First-principles data

PET-OMAD-S (machine-learned potential) predicts that O₆Si₂Sn (C2) ((001) plane strained biaxially by -1.5%) has a volume of 13.8 Å³/atom.
DFT (PBEsol) gives EuSe₄V (I4₁/amd) a volume of 28.0 Å³/atom.